First-principles data

Calculations on PaOI (space group R-3m) with r2SCAN+rVV10 yield an electron mass (in the ab plane) of 3.2 m_e and an electron mass (along c) of 17 m_e. With r²SCAN, we obtain for NaGeTaO5 (space group C2/c) an electron mass (at 10° from c) of 0.54 m_e, an electron mass (along b) of 0.90 m_e and an electron mass (at 10° from the normal to the bc plane) of 1.1 m_e. Calculations on Cd₂CuTeO₆ (space group C2/m) with r²SCAN yield an electron mass (along b) of 0.74 m_e, an electron mass (at 11° from the normal to the ab plane) of 0.92 m_e and an electron mass (at 11° from a) of 1.2 m_e. With r2SCAN+U, we obtain for CaMnTi2O6 (space group P42mc) an electron mass (in the ab plane) of 0.71 m_e and an electron mass (along c) of 8.1 m_e. With r2SCAN+rVV10, we obtain for C₉H₁₂O₅ (space group P2₁) an electron mass (along a) of 1.8 m_e and an electron mass (along b) of 2.2 m_e. With r²SCAN, we obtain for HgP₂ (space group P2₁/c) an electron mass (normal to the ab plane) of 0.16 m_e, an electron mass (along a) of 0.25 m_e and an electron mass (along b) of 0.29 m_e. With r²SCAN, we obtain for zinc sulfide (space group P3m1) an electron mass (in the ab plane) of 0.21 m_e and an electron mass (along c) of 0.23 m_e. Experiment gives ZnS (wurtzite, P63mc) an electron mass of 0.28 m_e (in the basal plane) and an electron mass of 0.28 m_e (along c). With r2SCAN+U+rVV10, we obtain for (NH₄)₂Fe₃(P₂O₇)₂·2H₂O (space group P2₁/c) an electron mass (at 9° from a) of 35 m_e and an electron mass (at 9° from the normal to the ab plane) of 42 m_e. Calculations on C8H19ClGaN (space group P-1) with r2SCAN+rVV10 yield an electron mass (at 4° from [110]) of 0.82 m_e, an electron mass (at 20° from [1−1−1]) of 1.2 m_e and an electron mass (at 4° from [1−11]) of 6.2 m_e. Calculations on WSb₃P₆O₂₄ (space group R3) with r2SCAN+U yield an electron mass (in the ab plane) of 2.7 m_e and an electron mass (along c) of 2.5 m_e. Calculations on TaBa₃As₃O (space group Pnma) with r2SCAN+rVV10 yield an electron mass (along a) of 0.68 m_e, an electron mass (along b) of 0.78 m_e and an electron mass (along c) of 1.6 m_e. With r2SCAN+U, we obtain for Pt₂FeK₂O₆ (space group C2/m) an electron mass (at 16° from [10−1]) of 1.3 m_e, an electron mass (along b) of 1.6 m_e and an electron mass (at 9° from [101]) of 5.8 m_e.